Calculated properties

Ge5Si2Sn5 (space group Pm) by HSE06 hybrid DFT => density of states within about 0.4 eV of the Fermi energy 0.035 states/eV per atom
CrPt3 (space group I4/mmm), neutral Cr vacancy, 32-atom cell by DFT (PBEsol) => density of states within about 0.4 eV of the Fermi energy 1.136 states/eV per atom, spin polarization near the Fermi level 4.02 %, cell spin magnetic moment 2.697 μ_B, largest atomic spin magnetic moment 2.438 μ_B
ordered Hf0.75Ti0.25Bi (space group Pmmn) by HSE06+D3(BJ) => density of states within about 0.4 eV of the Fermi energy 0.564 states/eV per atom
Ga11Ti4Zn (space group P4mm) by DFT (PBEsol) => density of states within about 0.4 eV of the Fermi energy 0.311 states/eV per atom, Voigt–Reuss–Hill shear modulus 74.18 GPa, Young's modulus (Voigt–Reuss–Hill average) 182.3 GPa, elastic stiffness coefficient c11 211.3 GPa, elastic stiffness coefficient c12 70.53 GPa, elastic stiffness coefficient c13 60.26 GPa
AlPt4Sr2Zn3 (space group P-4m2) by vdW-DF3-opt2 => density of states within about 0.4 eV of the Fermi energy 0.340 states/eV per atom
AgCu2SbSe4 (space group I-42m), substitutional tin on the antimony site, 1 out of 4 by r2SCAN+rVV10 => density of states within about 0.4 eV of the Fermi energy 0.339 states/eV per atom
GaNNb2 (space group P6_3/mmc) by TM (remark: doubtful: it relaxed to a cell whose proportions differ from the given one's by over 8%) => density of states within about 0.4 eV of the Fermi energy 0.343 states/eV per atom
TiMo3S6Se2 (space group Pmm2), neutral Se vacancy, 48-atom cell by OFR2 => density of states within about 0.4 eV of the Fermi energy 0.376 states/eV per atom
Ca5InSi2 (space group Fmmm), neutral In vacancy, 32-atom cell by MS-B86bl => density of states within about 0.4 eV of the Fermi energy 0.499 states/eV per atom
platinum ditelluride (space group P-3m1), substitutional chlorine on the tellurium site, 1 out of 18 by PBEsol+SOC => density of states within about 0.4 eV of the Fermi energy 0.436 states/eV per atom
ordered Sn0.125Ge0.875 (space group R3), neutral germanium vacancy defect (site 3 of 3), supercell size: 32 atoms by r2SCAN meta-GGA => density of states within about 0.4 eV of the Fermi energy 0.230 states/eV per atom
Ir9NiTi2 (space group P4/mmm), neutral hydrogen at an interstitial site, supercell size: 48 atoms by rMS-RPBEl => density of states within about 0.4 eV of the Fermi energy 0.894 states/eV per atom
CFe2SiU (space group Cmcm), substitutional germanium on the silicon site, doped with 25% germanium by DFT (PBEsol) => density of states within about 0.4 eV of the Fermi energy 1.336 states/eV per atom, spin polarization near the Fermi level 18.99 %, cell spin magnetic moment 3.195 μ_B, largest atomic spin magnetic moment 0.760 μ_B
O6V2W (space group P4_2/mnm), substitutional gold on the tungsten site, 1 out of 4 by DFT (PBEsol) => density of states within about 0.4 eV of the Fermi energy 0.498 states/eV per atom, spin polarization near the Fermi level 56.31 %, cell spin magnetic moment 10.71 μ_B, largest atomic spin magnetic moment 1.219 μ_B
Al2OSc6 (space group Fm-3m), substitutional nitrogen on the oxygen site, 1 out of 4 by r2SCAN meta-GGA => density of states within about 0.4 eV of the Fermi energy 0.927 states/eV per atom
As3Sc8SiTe4 (space group R-3m) by HSE06 hybrid DFT => density of states within about 0.4 eV of the Fermi energy 0.323 states/eV per atom
Mo3Nb2 (space group R-3m) by optPBE-vdW => density of states within about 0.4 eV of the Fermi energy 0.591 states/eV per atom
As3PS3Y8 (space group R-3m) by HSE06 hybrid DFT => density of states within about 0.4 eV of the Fermi energy 0.315 states/eV per atom
YAu2Al4Si (space group P4/nmm) by HSE12 => density of states within about 0.4 eV of the Fermi energy 0.170 states/eV per atom
Cu11YZn (space group P-1) by HSE06 hybrid DFT => density of states within about 0.4 eV of the Fermi energy 0.284 states/eV per atom
Fe2ZnAl (space group I-4m2), Cd substituting for Zn, 1 in 9 by r2SCAN meta-GGA => density of states within about 0.4 eV of the Fermi energy 0.516 states/eV per atom, spin polarization near the Fermi level -48.08 %, cell spin magnetic moment 45.18 μ_B, largest atomic spin magnetic moment 2.708 μ_B
IrMg2Si2 (space group P4/mbm), neutral iridium vacancy defect, supercell size: 40 atoms by DFT (PBEsol) => density of states within about 0.4 eV of the Fermi energy 0.215 states/eV per atom
RuCo2Rh3Al6 (space group Pmm2) by HSE06 hybrid DFT => density of states within about 0.4 eV of the Fermi energy 0.135 states/eV per atom
Pd3Pt3Rh (space group R-3), neutral palladium vacancy defect, supercell size: 28 atoms by DFT (PBEsol) => density of states within about 0.4 eV of the Fermi energy 1.548 states/eV per atom
GaNb6Pd (space group Pm-3) by r2SCAN+rVV10 => density of states within about 0.4 eV of the Fermi energy 1.172 states/eV per atom
Fe2IrTi (space group F-43m), neutral antisite iridium on the iron sublattice (next to 4 Fe and 4 Ir), supercell size: 32 atoms by r2SCAN meta-GGA => density of states within about 0.4 eV of the Fermi energy 0.479 states/eV per atom, spin polarization near the Fermi level -19.45 %, cell spin magnetic moment 38.33 μ_B, largest atomic spin magnetic moment 3.057 μ_B
BaBi2Pd4 (space group P4_2/mnm), substitutional indium on the bismuth site, 1 out of 8 by HSE12s => density of states within about 0.4 eV of the Fermi energy 0.429 states/eV per atom
Rh2NiPtGe2 (space group P-4m2) by optB86b-vdW => density of states within about 0.4 eV of the Fermi energy 0.451 states/eV per atom, alloy formation enthalpy from the F-43m parent compounds RhPtGe and RhNiGe 11.23 meV per atom
Ba4GeP (space group Fddd), substitutional gallium on the germanium site, 1 out of 4 by DFT (PBEsol) => density of states within about 0.4 eV of the Fermi energy 0.725 states/eV per atom
InLaNi2 (space group Pmma), substitutional magnesium on the indium site, 1 out of 8 by HSE06 hybrid DFT => density of states within about 0.4 eV of the Fermi energy 0.422 states/eV per atom
NbO-type molybdenum mononitride by DFT (PBEsol) => density of states within about 0.4 eV of the Fermi energy 0.368 states/eV per atom
Rh2ScZr (space group Fm-3m), substitutional indium on the zirconium site, 1 out of 8 by r2SCAN meta-GGA (remark: doubtful: the average over energy may be far from the value at the Fermi level itself, and can even change the other way) => density of states within about 0.4 eV of the Fermi energy 0.681 states/eV per atom